When Ga5N2Sb3 (#8) is calculated with DFT-PBEsol, the formation energy is 0.0 eV per atom. When CuO (Cmce) (+0.5% uniaxial strain along [100]) is calculated with DFT-PBEsol, the computed band gap is 0.0 eV. We ran DFT-HSE06 on LiScTiCoCu2Al3 (Pm) and found that its density of states within about 0.2 eV of the Fermi level is 0.438 states/eV per atom. We ran PET-OMat-S (machine-learned potential) on Ba6MgLi (#139) and found that its volume is 53 Å³ per atom. When Mg2Sc6O (#225) (under biaxial strain of -3.6% in the (001) plane) is calculated with DFT-r2SCAN, the density is 3.074 g/cm³, the mean distance to the nearest neighbour is 2.406 Å, the shortest distance from Mg to its first shell of neighbours is 3.102 Å, the longest distance from Mg to its first shell of neighbours is 3.213 Å and the strain normal to the (001) plane is 3.288 %. We ran WC on IrGe (#186) and found that its density of states within about 0.2 eV of the Fermi level is 0.551 states/eV per atom and its mean Fermi velocity is 5.594 10⁵ m/s. When LaMnGe (Pmmn) (spins up-up-down-down) is calculated with DFT (LDA), the net magnetic moment is 0.0 μB per atom. We ran WC on Ca2NiAu3Ga4 (#115) (under biaxial strain of +2.4% in the (100) plane) and found that its density of states within about 0.2 eV of the Fermi level is 0.474 states/eV per atom. We ran rev-vdW-DF2 on Sb4S3 (#166) and found that its lowest optical phonon at the zone centre (negative if imaginary) is 29.73 cm⁻¹. When Ta4Ag (#87) is calculated with DFT-PBEsol, the volume is 18 Å³ per atom. When In2CS (I-42d) (+1.5% uniaxial strain along [110]) is calculated with DFT-PBEsol, the onset of strong absorption (10 per μm) is 2.236 eV, the reflectance at 589 nm is 29.64 %, the refractive index at 589 nm is 3.337, the extinction coefficient at 589 nm is 0.404, the refractive index at 193 nm is 1.730 and the extinction coefficient at 193 nm is 1.935. We ran rVV10 on CS2 (P42/mnm) and found that its elastic constant C33 is 11.26 GPa and its elastic constant C44 is 3.31 GPa. We ran DFT (LDA) on MgPbSSe (R3m) (+2.4% uniaxial strain along [0001], other dimensions held) and found that its energy relative to the unstrained cell is 4.221 meV/atom and its uniaxial stress, positive in tension is 2.498 GPa. We ran DFT-PBEsol on SrB2PtO6 (#148) and found that its computed smallest direct gap is 2.446 eV. We ran TM on SrPtIn (#62) and found that its density of states within about 0.4 eV of the Fermi level is 0.520 states/eV per atom. When Y6ScGaN8 (#10) is calculated with SOGGA11-X, the computed band gap is 3.0 eV.